DFT results

Task: estimate the LC-ωPBE-D3(BJ)/SMD//B3LYP-D4 result for Zn–O bond scission in Zn(OH)(H2O)2–OZn(OH)(H2O)2 by the H2PO4⁻ ion in water (cluster model of In-, Ga-, Zn- or Sn-based oxides like IGZO or ITO) (with 3 more explicit water molecules and 1 mol dm⁻³ etchant, entering group attaches to the metal first, not the most favourable route found) (remark: this method missed its lab check; the metal has fewer neighbors than in many solids, so may react far more easily than its film; the metal may hold too few waters; ωB97M-V's barriers on metals are below measured ones; forms with a further bridge, which can be much lower, were left out).
Answer: Gibbs free energy barrier at 25 °C (largest rise from the reactants or any preceding minimum) 27.4 kJ mol⁻¹